First-principles data

[r²SCAN+rVV10] Ba2AuGa in R3m: shortest Au–Ga distance = 2.67 Å, shortest Ba–Ga distance = 3.40 Å, shortest Ba–Au distance = 3.41 Å
[r²SCAN + SOC] KBiSn2Br8 in P2/m: magnitude of the valence-band spin splitting = 0.00 meV, spin-splitting coefficient α_VB = 0.00 eV Å, conduction-band spin splitting Δ_c = 0.00 meV, spin-splitting parameter α of the conduction band = 0.00 eV Å
[r2SCAN] NbCoNiB2 in I-4m2: formation energy per atom = -0.5 eV atom⁻¹
[r2SCAN] Ba2RhIr3Sn4 in P-4m2: calculated electronic band gap = 0.0 eV
[r²SCAN+rVV10 shifted to the HSE06 gap] K3PrNd2S6 in C2/m: refractive index at 589 nm normal to the ab plane = 2.18, refractive index along the a axis at 589 nm = 2.33, RI at 589 nm (along b) = 2.33
[r²SCAN+U] CeU2O6 in Immm: 5f-projected electron count per U site in the occupied bands = 2.6, U 5f-band center vs. E_F (occupied states) = -1.52 eV, 2p-projected electron count per O site in the occupied bands = 4.7, O 2p-band center vs. E_F (occupied states) = -4.14 eV
[HSE06] K2MnCl2F2 in I4/mmm: calculated lowest direct bandgap = 5.81 eV
[r²SCAN+rVV10] Th4Sb2AsP in P2/m: formation energy per atom = -1.4 eV atom⁻¹
[r2SCAN] Ca2Ag4Zn5 in Fmmm: L* value = 86, CIE a* = -1, CIELAB b* (+ yellow, − blue) = 3, chroma in the CIE L*a*b* colour space = 3
[r2SCAN] Ca4Mg3Cu in P4/mmm: formation energy per atom = 0.0 eV atom⁻¹
[r2SCAN] Y2Ni4RuGa3 in P-4m2: resistivity × MFP, worst axis = 46.9 ×10⁻¹⁶ Ω m², spin polarisation of the current = 2 %
[r2SCAN] Ni5Pt2GaSi2 in P4/mbm: interband ε_2 at 3 eV = 10, interband ε_2 at 5 eV = 8.0
[r²SCAN+U+rVV10] Rb3Mn2GeBr9 in P-3m1: volume = 31 Å³/atom
[r2SCAN] Pd4Pt7Cu in P-3m1: calculated electronic band gap = 0.0 eV
[r2SCAN] Sc3Te2S2 in C2/m (remark: metallic, and in good metals electrons carry most of the heat): Pugh's ratio B/G = 1.63, longitudinal elastic wave velocity (v_l) = 4.93 km s⁻¹, transverse acoustic velocity = 2.86 km s⁻¹, v_m = 3.18 km s⁻¹, Θ_D = 329 K, minimum lattice thermal conductivity = 0.72 W m⁻¹ K⁻¹
[r2SCAN] HfCo3B in Pm-3m: calculated electronic band gap = 0.0 eV
[r2SCAN] RuTa2(P2O7)3 in P2_1/c: magnitude of e²qQ/h at the Ta site = 377 MHz, highest pure quadrupole resonance frequency of tantalum = 74.0 MHz
[r²SCAN+rVV10] C4H18Cl6Hg3N2O2S2 in P-1: m_h at 4° to the (100) plane normal = 2.3 m_e, hole eff. mass (7° from [01−1]) = 5.3 m_e, hole eff. mass (9° from [011]) = 12 m_e
[r2SCAN] Co3Rh4O12 in Im-3: average spin moment m_s per Co site including the moments it induces = 1.95 Bohr magnetons
[r²SCAN+rVV10] Cs3Bi3PaSe8 in R-3m: calculated lowest direct bandgap = 0.42 eV, calculated E_g^SOC = 0.00 eV
[r2SCAN] Ba5Mg18Si13 in P-62m: bare plasma frequency ω_pl = 1.27 eV, √⟨v_F²⟩ = 3.55 ×10⁵ m/s, figure of merit ρ_0λ = 115 ×10⁻¹⁶ Ω m², min. plasma freq. = 0.53 eV, maximum plasma frequency = 2.06 eV, ρ × λ (best axis) = 44.7 ×10⁻¹⁶ Ω m²
[r2SCAN] Sc6Ru5Al in Immm: interband ε_2 at 3 eV = 14, interband ε_2 at 5 eV = 11
[r²SCAN+U+rVV10] TlMnFe2Cl8 in P1: shortest Fe–Cl distance = 2.18 Å, shortest Mn–Cl distance = 2.44 Å, shortest Tl–Cl distance = 3.07 Å
[r2SCAN] Mg3Te4O11 in P-1: volume = 14 Å³/atom